gas-phase dissociative electron attachment e⁻ + Co(MeCp)(chd) → Co(MeCp)⁻ + chd, chd: 1,3-cyclohexadiene / B2GP-PLYP-D3(BJ)//ωB97X-D3(BJ) (remark: not checked against measurements) / E_th (thermochemical, 0 K) 2.91 eV
gas-phase dissociative ionization e⁻ + RhCp(vtms)(CO) → RhCp(CO) + SiMe3(vinyl)⁺ + 2 e⁻, vtms: vinyltrimethylsilane / PBE0-D3(BJ)//ωB97X-D3(BJ) (remark: not checked against measurements; a ground state's spin is unsure) / E_th (thermochemical, 0 K) 11.03 eV
gas-phase dissociative electron attachment e⁻ + Pd(OH)(dmap) → Pd(dmap) + OH⁻, dmap: 1-dimethylamino-2-propoxo / ωB97M-V//ωB97X-D3(BJ) (remark: not checked against measurements) / E_th (thermochemical, 0 K) 1.14 eV
gas-phase dissociative ionization e⁻ + As(NH2)(OtBu)2 → As(NH2)(OtBu)⁺ + OtBu + 2 e⁻ / PBE0-D3(BJ)//ωB97X-D3(BJ) (remark: not checked against measurements) / E_th (thermochemical, 0 K) 9.44 eV
the gas-phase dissociative electron attachment e⁻ + NbF4(OtBu) → NbF4⁻ + OtBu / PBE0-D3(BJ)//ωB97X-D3(BJ) (remark: not checked against measurements) / E_th (thermochemical, 0 K) 2.60 eV
gas-phase dissociative ionization e⁻ + CrO2H(NMe2) → CrO2H⁺ (rearranged) + NMe2 + 2 e⁻ / B2GP-PLYP-D3(BJ)//ωB97X-D3(BJ) (remark: not checked against measurements; the double hybrid and the other functionals disagree; spin-contaminated) / E_th (thermochemical, 0 K) 12.35 eV
gas-phase dissociative ionization e⁻ + YCl2(OtBu) → YCl(OtBu)⁺ + Cl + 2 e⁻ / PBE0-D3(BJ)//ωB97X-D3(BJ) (remark: not checked against measurements) / E_th (thermochemical, 0 K) 11.05 eV
gas-phase dissociative electron attachment e⁻ + Sn(OH)(iPr-amd) → Sn(OH) + iPr-amd⁻, iPr-amd: N,N'-diisopropylacetamidinato / PBE0-D3(BJ)//ωB97X-D3(BJ) (remark: not checked against measurements) / E_th (thermochemical, 0 K) 1.72 eV
the gas-phase dissociative ionization e⁻ + Hf(CF3)(NMe2)3 → Hf(CF3)(NMe2)2⁺ (rearranged) + NMe2 + 2 e⁻ / B2GP-PLYP-D3(BJ)//ωB97X-D3(BJ) (remark: not checked against measurements) / E_th (thermochemical, 0 K) 8.52 eV
gas-phase dissociative electron attachment e⁻ + Al(OH)(Me-amd)2 → Al(Me-amd)2⁻ (rearranged) + OH, Me-amd: N,N'-dimethylacetamidinato / B2GP-PLYP-D3(BJ)//ωB97X-D3(BJ) (remark: not checked against measurements) / E_th (thermochemical, 0 K) 5.42 eV
gas-phase dissociative ionization e⁻ + Sc(NEtMe)2(OH) → Sc(NEtMe)2 + OH⁺ + 2 e⁻ / ωB97M-V//ωB97X-D3(BJ) (remark: not checked against measurements) / E_th (thermochemical, 0 K) 18.56 eV
the gas-phase dissociative electron attachment e⁻ + MnCp(CO)(SMe2) → Mn(CO)(SMe2)⁻ (rearranged) + Cp / PBE0-D3(BJ)//ωB97X-D3(BJ) (remark: not checked against measurements) / E_th (thermochemical, 0 K) 0.54 eV